{"compound": "NiSi (nickel monosilicide)", "space_group": "Pnma", "system": "Sb_i migration, c > a > b", "method": "DFT-r2SCAN", "net atomic charge of Sb from Bader analysis, lowest-energy state [e]": 0.38, "local magnetic moment on Sb in the most stable configuration [μB]": 0, "relaxation volume Ω_rel of the lowest-energy state [Å³]": 29.8, "shortest Sb-Ni distance in the lowest-energy state [angstrom]": 2.41, "shortest Sb-Si distance in the lowest-energy state [angstrom]": 2.79}
{"compound": "interstitial H near the interface of pseudomorphic Al0.25Ga0.75As on GaAs(001)", "system": "2.8 Å into the Al0.25Ga0.75As from interface 1, bonded to 1 As + 1 Ga at charge +1, bonded to 1 Al at charge -1", "method": "DFT-HSE06", "remark": "one site in one model; a metastable level; its depth differs with its charge; this method missed its lab check; includes rebonding", "vertical CTL from q = +1 to q = 0 with respect to the GaAs VBM [eV]": 1.44, "E_rel (q: +1 → 0, after the vertical transition) [eV]": 0.23, "vertical CTL from q = 0 to q = +1 with respect to the GaAs VBM [eV]": 0.83, "E_rel (q: 0 → +1, after the vertical transition) [eV]": 0.38, "ΔQ between the relaxed geometries of charge states +1 and 0 [amu^½ Å]": 10.1}
{"compound": "the reaction AlH3(N(CH3)3)* → AlH3* + N(CH3)3* on Al/Sc-terminated Al3Sc(111) precovered with 3.0 (Cp) per nm²", "system": "2.03 nm² cell", "method": "rev-vdW-DF2", "remark": "this method missed its lab check on clean surfaces' barriers; may include a further rebuilding of the surface; no saddle was found on the path; the clean surface's cell may differ in width", "E_max(covered) − E_max(clean) along the proposed path, each referenced to the gas [eV]": 0.19}
{"compound": "MnCl2(10-14)", "system": "reaction Mn* + 2 Cl* + NMe3(g) → Mn vacancy + MnCl2(NMe3)(g) at a top Mn atom (originally bonded to 5 Cl), 1.58 nm² cell", "method": "HSE06-D3(BJ)//r2SCAN+rVV10", "remark": "not checked against measurements", "overall ΔE per removed atom [eV]": 1.84}
{"compound": "3C-carborundum", "system": "W dopant on a Si site (W_Si), spin-polarized, total moment 1 μB at charge state +1 and 2 μB at charge state 0", "method": "DD-r2SCAN", "remark": "such values missed their lab check", "energy released on relaxing charge state +1 from the equilibrium geometry of charge state 0 to its own [eV]": 0.32, "Huang–Rhys S of the final charge state +1 after a vertical transition at the geometry of charge state 0": 3.8, "1D effective phonon energy ħΩ, charge +1, +1/0 CCD [meV]": 78, "energy released on relaxing charge state 0 from the equilibrium geometry of charge state +1 to its own [eV]": 0.32, "Huang–Rhys S of the final charge state 0 after a vertical transition at the geometry of charge state +1": 3.7, "1D effective phonon energy ħΩ, charge 0, +1/0 CCD [meV]": 77}
{"compound": "NbN (niobium(III) nitride)", "space_group": "P-6m2", "system": "vacancy-mediated Os diffusion, substitutional on the N site, paired with V_N", "method": "optB86b-vdW on r2SCAN geometries", "remark": "the same calculation in r2SCAN missed its lab check; may not be converged with the cell's size", "Q at fixed vacancy concentration [eV]": 1.30}
{"compound": "MgZn3Se4", "space_group": "P-43m", "system": "Nb on Zn's site, an ordered alloy", "method": "r2SCAN with HSE06 band edges", "remark": "less sure for a partly filled d or f shell; the host's gap may be too narrow", "double donor level (2+/1+) above E_v [eV]": 0.72, "double donor level (2+/1+) below E_c [eV]": 1.92, "donor level (1+/0) above E_v [eV]": 2.36, "donor level (1+/0) below E_c [eV]": 0.27}
{"compound": "alpha-aluminum(III) oxide", "space_group": "R-3c", "system": "Ca–Si defect pair (Ca_Al–Si_Al), charge +1, spin 1/2, about C1 symmetry, nucleus: O with 4 Al at 1.87 to 2.18 Å and 1 O at 2.12 Å, with the most spin", "method": "DFT-HSE06", "smallest-magnitude principal value of the ¹⁷O hyperfine tensor [MHz]": 21.6, "intermediate-magnitude principal value of the ¹⁷O hyperfine tensor [MHz]": 21.8, "oxygen-17 hyperfine interaction tensor eigenvalue farthest from zero [MHz]": -224, "core correction A_1c to the ¹⁷O Fermi-contact hyperfine coupling [MHz]": 68.9}
{"compound": "gaseous B(CH3)(OCH3)2", "method": "ωB97X-D3(BJ)", "net dipole moment [D]": 1.51}
{"compound": "ZrC (zirconium(IV) carbide)", "space_group": "Fm-3m", "system": "Si_i migration", "method": "DFT-r2SCAN", "remark": "not checked against measurements", "activation energy for migration in three dimensions [eV]": 2.26, "dissolution energy of Si at the rate-limiting saddle point (reference: bulk silicon) [eV]": 7.08}
{"compound": "surface reaction SiCl4(a) → SiCl3(a) + Cl(a) on the Si termination of Mo3Si(110) in the presence of 8.9 preadsorbed Si atoms per nm²", "system": "cell cross-section 1.35 nm^2", "method": "rev-vdW-DF2", "remark": "this method missed its lab check on clean surfaces' barriers", "forward barrier E_a,fwd, referenced to the adsorbed reactant [eV]": 1.10, "TS energy vs. gas-phase reactant [eV]": 0.61}
{"compound": "the aqueous cleavage of the Si-Si bond of Si(OH)3-Si(SiH3)(GeH3)2 (a cluster model of SiGe) by OH⁻", "system": "3 further explicit waters, etchant at 1 mol/L, associative path", "method": "PBE0-D3(BJ)/SMD//B3LYP-D4", "remark": "this method missed its lab check", "Gibbs free energy of the reactant complex relative to the separated reactants at 25 °C [kJ/mol]": -22.7, "ΔG at 25 °C from the separated reactants to the first transition state (Si–O bond formation with hydrogen transfer) [kJ/mol]": 39.6, "ΔG for forming the first intermediate, an adduct, from the separate reactants at 25 °C [kJ/mol]": 13.4, "G_rel of intermediate 2 after bond scission and attachment of a new group to the center (25 °C, reference: separated reactants) [kJ/mol]": -47.1, "G_rel of the 3rd TS (H transfer, T = 25 °C, zero at separated reactants) [kJ/mol]": -26.5, "relative Gibbs energy of the post-reaction complex (25 °C, separated reactants as zero) [kJ/mol]": -86.5}
{"compound": "vapor-phase ligand metathesis of ZrF4 with SiH2Cl2 giving ZrHF3 and SiHCl2F", "method": "ωB97X-D3(BJ)", "distance between the Zr and F atoms of the reacting bond in the first reactant [angstrom]": 1.90, "Mayer bond index for the Zr-F bond that reacts in the first reactant": 0.92, "Hirshfeld partial charge on the Zr atom of the first reactant [e]": 1.06, "Si–H interatomic distance for the bond undergoing reaction in the second reactant [angstrom]": 1.47, "Mayer bond order of the reacting Si-H bond in the second reactant": 0.94, "q_Hirshfeld(Si) in reactant 2 [e]": 0.35}
{"compound": "Ru", "space_group": "P63/mmc", "system": "ordered alloy with W on 1 of 16 Ru sites, neutral Ru15W cell of symmetry P-6m2", "method": "DFT-r2SCAN", "remark": "good to about 1 Å³", "misfit volume per W solute atom with respect to the pure host [Å³]": 2.2}
{"compound": "non-crystalline In–Ga–Zn oxide with [In]:[Ga]:[Zn] = 2:1:3", "system": "In atom (bonded to 6 O; 2.45 Å from the defect) at interstitial H (charge +1; as a hydroxyl; nearest metals Zn at 2.4 Å, Ga at 2.4 Å, In at 2.4 Å, Zn at 2.6 Å and In at 2.7 Å)", "method": "DFT-r2SCAN", "remark": "not checked against measurements; a learned potential made the glass; includes a lasting rearrangement of the glass; without the cell's charged background, about 0.2 eV higher per unit of positive charge; with the core hole its sign may differ", "initial-state chemical shift of the In 1s binding energy from its mean in the defect-free film [eV]": -0.11, "change in the atom's initial-state In 1s binding energy on introducing the defect [eV]": 0.14}
{"compound": "Ta4N5", "space_group": "I4/m", "system": "Zn_i migration", "method": "optB86b-vdW on r2SCAN geometries", "remark": "not checked against measurements", "migration energy along [001] [eV]": 5.18, "upper bound on the migration barrier for three-dimensional diffusion [eV]": 5.26, "dissolution energy of Zn at the rate-limiting saddle point (reference: bulk zinc) [eV]": 7.37}
{"compound": "zinc-blende InP", "space_group": "F-43m", "system": "Si on In's site next to interstitial H, charge 0, C3v symmetry, local vibrational mode: the 3rd highest of 7, 2-fold degenerate", "method": "RPBE at r2SCAN's lattice", "harmonic mode frequency ω (64-site supercell, Brillouin zone sampled at one point) [1/cm]": 431}
{"compound": "unmodified silver (111)", "system": "ordered monolayer of the thiol C7H8S (R-SH → RS* + ½ H2, R = benzyl), molecular coverage 3.47 nm⁻², 1 per periodic cell", "method": "optB88-vdW on rev-vdW-DF2 geometries", "remark": "not checked against measurements; noisy by about 0.05 eV", "substrate workfunction (WF) before SAM deposition [eV]": 4.82}
{"compound": "bimolecular gas-phase addition step H2S + WOF4 → W(OH)(SH)F4", "method": "ωB97X-D3(BJ)", "partial charge on the product's tungsten atom (Hirshfeld scheme) [e]": 0.85}
{"compound": "lone Zn ad-atom directly on InAs(110), with no layer in between", "method": "rev-vdW-DF2", "remark": "the same calculation in r2SCAN+rVV10 missed its lab check on metal adatoms", "E_b of the adatom relative to the free atom (negative = bound) [eV]": -0.659}
{"compound": "gaseous MnH(CO)4", "system": "name: tetracarbonylhydridomanganese", "method": "ωB97M-V//ωB97X-D3(BJ)", "remark": "not checked against measurements", "vertical EA [eV]": 1.62}
{"compound": "Hf0.5Zr0.5O2/SiO2 on Si(001)", "system": "Si atom (bonded to 1 O at 1.70 Å and 2 Si at 2.42 to 2.43 Å; 0.0 Å from the defect's centre; 0.1 Å into the Si from the Si/SiO2 interface at the channel's lower face) at a Si dangling bond (backed by two Si and one O) (charge -1; 0.1 Å into the Si from the Si/SiO2 interface at the channel's lower face) in a stack", "method": "HSE06 ΔSCF", "remark": "atoms' shifts narrowly missed their lab check; one small model of the interface; the frozen core made Si's shifts 12% too large in test molecules", "ΔBE(Si 2p) vs. the interior mean of defect-free Si [eV]": -0.57}
{"compound": "surface reaction Ni(CH2CHCH2)* + H* = Ni* + CH3CHCH2* on the (111) facet of Ni", "method": "RPBE//rev-vdW-DF2", "remark": "this method puts whole depositions too far uphill", "energy change of the surface reaction, each species adsorbed on its own [eV]": 0.65}
{"compound": "rutile germanium(IV) oxide", "system": "Ga–Si defect pair (Ga_Ge–Si_Ge), charge 0, spin 1/2, about Cs symmetry, nucleus: O with 1 Si at 1.84 Å, 1 Ge at 2.05 Å and 1 Ga at 2.08 Å, with the most spin", "method": "DFT-HSE06", "a_iso(¹⁷O) [MHz]": -56.2, "¹⁷O dipolar hyperfine coupling T (A∥ = a_iso + 2T) [MHz]": -121, "¹⁷O NQCC [MHz]": -11.0, "asymmetry parameter η": 0.44, "∫(ρ↑ − ρ↓) dV over the atom's Voronoi cell [electrons]": 0.783, "s-projected spin magnetization within the atom's PAW sphere [electrons]": 0.013}
{"compound": "amorphous Ga-Zn oxide (Ga:Zn = 2:1)", "system": "O atom (bonded to 2 Ga and 1 Zn; 1.63 Å from the defect) at an O vacancy with one H 3.4 Å away (charge +1; as H on metal; the missing O was bonded to 2 Ga and 1 Zn; the metals nearest to the vacant site are Ga at 1.7 Å, Ga at 2.0 Å, Zn at 2.1 Å, Ga at 3.3 Å and Zn at 3.4 Å)", "method": "LAK on r2SCAN geometries", "remark": "such values missed their lab check; a learned potential made the glass", "¹⁷O quadrupole coupling C_Q (eQV_zz/h) [MHz]": 5.46}
{"compound": "amorphous In-Zn mixed oxide with a molar In-to-Zn ratio of 1:1", "system": "O atom (bonded to 3 In and 1 Zn at 1.99 to 2.34 Å), quenched, defect-free, sample ID 5", "method": "DFT-r2SCAN", "remark": "such values missed their lab check; a learned potential made the glass", "¹⁷O quadrupole coupling C_Q (eQV_zz/h) [MHz]": -2.54, "electric field gradient asymmetry parameter": 0.85}
{"compound": "a-InGaZnO4 obtained at a quenching rate of 3 K ps⁻¹", "system": "O atom (neighbours Zn at 1.97 Å (which has 4 O), In at 2.15 Å (5 O), In at 2.18 Å (3 O), Zn at 2.27 Å (5 O); 3.51 Å from the defect) at an O vacancy holding one H (charge -1; as H on metal; the missing O was bonded to 1 In, 1 Ga and 1 Zn; nearest metals Ga at 1.6 Å, In at 1.9 Å, Zn at 1.9 Å, Ga at 3.2 Å and In at 3.5 Å)", "method": "LAK on r2SCAN geometries", "remark": "such values missed their lab check; a learned potential made the glass; metals trap two of the electrons, and in HSE06 such forms are almost never as stable as charge +1; includes a lasting rearrangement of the glass", "¹⁷O quadrupole coupling C_Q (eQV_zz/h) [MHz]": 3.28, "electric field gradient asymmetry parameter": 0.32}
{"compound": "the reaction RhO(hfac)* → RhO* + hfac* on Rh(100)", "system": "hfac: hexafluoroacetylacetonate", "method": "harmonic transition-state theory on r2SCAN+rVV10//rev-vdW-DF2", "remark": "the same calculation in rev-vdW-DF2 missed its lab check on barriers; an earlier saddle may be higher", "base-10 logarithm of the forward reaction rate constant in s⁻¹ at 200 °C": 7.1, "base-10 logarithm of the forward reaction rate constant in s⁻¹ at 300 °C": 8.0, "base-10 logarithm of the forward reaction rate constant in s⁻¹ at 400 °C": 8.7, "log10 of the reverse reaction rate per site in s⁻¹ at unit coverages and 300 °C": 10.3}
{"compound": "non-crystalline In–Ga–Zn oxide with [In]:[Ga]:[Zn] = 5:1:6", "system": "O atom (neighbours In at 2.05 Å (which has 3 O), In at 2.10 Å (6 O), In at 2.19 Å (6 O); 3.58 Å from the defect) at an O vacancy with one H 2.7 Å away (charge 0; as H on metal; the missing O was bonded to 2 In and 2 Zn; the metals nearest to the vacant site are In at 2.0 Å, Zn at 2.0 Å, In at 2.2 Å, Zn at 2.7 Å and Ga at 3.6 Å)", "method": "LAK on r2SCAN geometries", "remark": "not checked against measurements; a learned potential made the glass; this form is never the stable one in HSE06", "isotropic ¹⁷O hyperfine constant a_iso [MHz]": -38.9, "¹⁷O hyperfine principal value (smallest in magnitude) [MHz]": -26.3, "¹⁷O hyperfine principal value (intermediate in magnitude) [MHz]": -26.6, "¹⁷O HFC tensor principal value of greatest magnitude [MHz]": -63.7}
{"compound": "amorphous Ta36Si14N50 with one added Sb atom", "system": "largest interstitial voids as initial sites, relaxed, arithmetic mean over sites", "method": "RPBE on r2SCAN geometries", "remark": "the same calculation in r2SCAN missed its lab check; a learned potential made the glass; the glass settled further at some sites; an estimate, as the glass settled further at some sites; other atoms move most in some hops; single hops understate the barrier to diffusion", "dissolution energy at the saddle point of the lowest-barrier hop, relative to bulk Sb [eV]": 3.99}
{"compound": "monoclinic hafnium(IV) oxide", "space_group": "P21/c", "system": "Zr–N defect pair (Zr_Hf–N_i), charge +1, atom: O with 1 N at 1.46 Å, 2 Hf at 2.13 to 2.36 Å and 1 Zr at 2.23 Å, 1.5 Å from the defect", "method": "HSE06 ΔSCF on r2SCAN geometries", "remark": "such values missed their lab check", "O 1s BE shift referenced to the same crystallographic site in the pristine host [eV]": 2.47, "O 1s core-level binding energy shift relative to the average over O sites in the perfect crystal [eV]": 2.21}
{"compound": "ordered Ga0.25Al0.75P", "space_group": "P-43m", "system": "Mg dopant on an Al site (Mg_Al), chemically ordered alloy", "method": "DFT-r2SCAN", "unpaired electron number in the q = 0 state": 1, "unpaired electron number in the q = -1 state": 0.0}